{"formula": "CaMnHf2Se6", "sg": "C2/m, No. 12", "xc": "r²SCAN", "cell volume per atom [Å³/atom]": 26}
{"formula": "SbB2O2F5", "sg": "P-1, No. 2", "xc": "r2SCAN+rVV10", "cell volume per atom [Å³/atom]": 13}
{"formula": "Zr3MnCo2O", "sg": "Fd-3m", "xc": "r²SCAN", "cell volume per atom [Å³/atom]": 15}
{"formula": "ScAl2N3", "sg": "P3m1", "xc": "r²SCAN", "cell volume per atom [Å³/atom]": 11}
{"formula": "CrHfO5", "sg": "Pnnm, No. 58", "xc": "r2SCAN+rVV10", "cell volume per atom [Å³/atom]": 12}
{"formula": "Ba4CuN3", "sg": "P21/c", "xc": "r2SCAN+rVV10", "cell volume per atom [Å³/atom]": 24}
{"formula": "Sc4ZrN2", "sg": "C2/m, No. 12", "xc": "r²SCAN", "cell volume per atom [Å³/atom]": 17}
{"formula": "BiAuO(SO4)", "sg": "Pbca, No. 61", "xc": "r2SCAN+rVV10", "cell volume per atom [Å³/atom]": 16}
{"formula": "La2Co2S5", "sg": "R-3m", "xc": "r2SCAN+rVV10", "cell volume per atom [Å³/atom]": 25}
{"formula": "YAuRu2O6", "sg": "Aea2, No. 41", "xc": "r²SCAN", "cell volume per atom [Å³/atom]": 13}
{"formula": "CaRu2Se5", "sg": "Pmn21, No. 31", "case": "spin-paired calculation", "xc": "r²SCAN", "cell volume per atom [Å³/atom]": 20}
{"formula": "Cu3ZrO5", "sg": "P-1", "xc": "r2SCAN+U", "cell volume per atom [Å³/atom]": 11}
{"formula": "K2PdH4", "sg": "I4/mmm, No. 139", "xc": "r²SCAN", "cell volume per atom [Å³/atom]": 18}
{"formula": "MgAlSb", "sg": "R-3, No. 148", "xc": "r2SCAN+rVV10", "cell volume per atom [Å³/atom]": 27}
{"formula": "AlGe3MoN5", "sg": "P1, No. 1", "xc": "r²SCAN", "cell volume per atom [Å³/atom]": 13}
{"formula": "YBiCoO6", "sg": "P-1, No. 2", "xc": "r2SCAN+U+rVV10", "cell volume per atom [Å³/atom]": 13}
{"formula": "Mn3AlAs3", "sg": "P42/mnm, No. 136", "xc": "r2SCAN+rVV10", "cell volume per atom [Å³/atom]": 21}
{"formula": "Cr2Bi3", "sg": "P21/c, No. 14", "xc": "r2SCAN+rVV10", "cell volume per atom [Å³/atom]": 26}
{"formula": "Rb7TlGe7SiTe12", "sg": "R3, No. 146", "xc": "r2SCAN+rVV10", "cell volume per atom [Å³/atom]": 36}
{"formula": "MnFeSc2O6", "sg": "Pmn21", "xc": "r2SCAN+U", "cell volume per atom [Å³/atom]": 11}
{"formula": "AuGeSe3", "sg": "Pm, No. 6", "xc": "r2SCAN+rVV10", "cell volume per atom [Å³/atom]": 26}
{"formula": "Th3Ni3Bi4", "sg": "I-43d, No. 220", "xc": "r²SCAN", "cell volume per atom [Å³/atom]": 24}
{"formula": "SrGePN3", "sg": "R-3m, No. 166", "xc": "r²SCAN", "cell volume per atom [Å³/atom]": 15}
{"formula": "Zn4P2S", "sg": "P43212, No. 96", "xc": "r2SCAN+rVV10", "cell volume per atom [Å³/atom]": 19}